Computed values

Li2ScTa2N5 in C2/m; r2SCAN; density ρ: 7.90 g cm⁻³; E_hull (compound itself excluded from the hull): 30 meV atom⁻¹; cohesive energy: 6.13 eV atom⁻¹